Calculated properties

hybrid DFT (HSE06) gives a (001) slab of tetragonal TiSiO4 (space group P-421m, no. 113) (5.7 Å film) an ionization energy of 8.73 eV.